First-principles data

Ni$_2$PAs [C2/m]
functional: PET-OMat-S (machine-learned potential)
G$_{VRH}$: 49.81 GPa
polycrystalline Young's modulus (Hill): 134.1 GPa

orthorhombic Al4GaInP6 [C222]
functional: DFT (PBEsol)
remark: doubtful
electron effective mass: 0.36 m_0

ThRhGa [P-62m]
functional: DFT (r2SCAN)
formation energy from the elements: -0.96 eV atom⁻¹

InGaAsSb [P3m1], $\mathrm{S_{As}}$ center, 1 in 9
functional: DFT (LDA)
substitutional energy: -0.02 eV